DFT results

Calculations on HgZnSSe (space group R3m) (-1% biaxial strain in the (0001) plane) with r2SCAN yield a lowest zone-center optical phonon frequency (negative if imaginary) of 17.97 1/cm.
With PBEsol+SOC, we obtain for Ir2 Ni1 (space group P-3m1, no. 164) (using the RuIr2 cell parameters) a DOS within ~0.2 eV of E_F of 1.422 states/eV per atom, a highest spin magnetic moment among all atomic sites of 0.359 Bohr magnetons and a maximum absolute local orbital moment of 0.045 Bohr magnetons.
With vdW-DF3-opt2, we obtain for Cd1 K2 O4 Ti1 (space group I-4, no. 82) an average volume per atom of 17 Å³/atom.
Calculations on Al2 N3 Sc1 (space group I-4m2, no. 119) (under uniaxial strain of +1% in the [001] direction) with SevenNet-0 (machine-learned potential) yield a ΔE vs. the undeformed cell of 0.418 meV per atom and a σ (uniaxial, tension positive) of 1.160 GPa.
Calculations on Ag3 Al5 (space group Fmm2, no. 42) with HSE06 (remark: doubtful) yield a DOS within ~0.2 eV of E_F of 0.276 states/eV per atom.
With r2SCAN+D4+SOC, we obtain for Ca1 O4 Rb2 Th1 (space group P2/m, no. 10) (+1.2% equibiaxial strain in (010)) a computed smallest valence-to-conduction band gap at the same k-point of 3.644 eV.
Calculations on Ag1 Pd1 Rh1 Zr1 (space group Pmmm, no. 47) with LDA (VWN) yield a DOS within ~0.2 eV of E_F of 0.204 states/eV per atom and an average Fermi velocity of 4.047 10⁵ m/s.
Calculations on Cd2InPN4 (space group Pmn21) with r2SCAN+D4 (remark: doubtful) yield an average high-frequency dielectric constant of 5.972 and a n_∞ (orientational average) of 2.444.
Calculations on Cu4 Pt1 (space group I4/m, no. 87) with PET-OMat-S (machine-learned potential) yield a bulk modulus of 162 GPa.
Calculations on ordered SrS0.75Se0.25 (space group P4/mmm, no. 123) (pressure: 0.5 GPa) with HSE06 yield a computed smallest valence-to-conduction band gap at the same k-point of 3.266 eV.
With r2SCAN, we obtain for BeMg2CdTe4 (space group P-42m) an E_f of -0.8 eV per atom.
With AM05, we obtain for Sc4In2C (space group I4/mmm) a computed energy gap of 0.0 eV.
Calculations on Bi2 Mg1 Te4 (space group R-3m, no. 166) (sheared by +2.4% between the [0001] and [1-100] axes) with r2SCAN+D3(BJ) yield a lowest zone-center optical phonon frequency (negative if imaginary) of 26.95 1/cm.
Calculations on Gd2 Ge1 Ni2 Si1 (space group P-6m2, no. 187) with HISS yield a DOS within ~0.2 eV of E_F of 0.415 states/eV per atom, a DOS spin polarization near E_F of -50.17 % and a highest spin magnetic moment among all atomic sites of 7.088 Bohr magnetons.
With r2SCAN+D3(BJ), we obtain for 1T-HfS2 (under uniaxial strain of -3% in the [11-20] direction) a ⟨ε_⊥⟩ of 0.516 %.
Calculations on ordered Mg0.6Zn0.4O (space group C2/m, no. 12) (-0.75% equibiaxial strain in (010)) with PBEsol yield a lowest zone-center optical phonon frequency (negative if imaginary) of 136.8 1/cm.